HfPo (P6$_{3}$/mmc) by DFT-r2SCAN (remark: doubtful: the average over energy may be far from the value at the Fermi level itself, and can even change the other way) -> density of states within about 0.2 eV of the Fermi level 0.293 states/eV per atom
VAu$_{2}$ (Immm) by DFT-PBEsol (remark: not the ground state) -> density of states within about 0.2 eV of the Fermi level 1.103 states/eV per atom, mean Fermi velocity 2.165 10⁵ m/s, spin polarisation near the Fermi level 70.91 %, largest spin moment on one atom 1.500 μB
Zr$_{2}$GaB (R$\bar{3}$m), -0.5% equibiaxial strain in (11$\bar{2}$0) by r2SCAN+SOC -> density of states within about 0.2 eV of the Fermi level 0.422 states/eV per atom, mean Fermi velocity 5.128 10⁵ m/s, energy relative to the unstrained cell 0.627 meV/atom, mean in-plane stress, positive in tension -1.104 GPa
Hf2TaS2Se4 (Cm) by r2SCAN+SOC -> density of states within about 0.2 eV of the Fermi level 0.307 states/eV per atom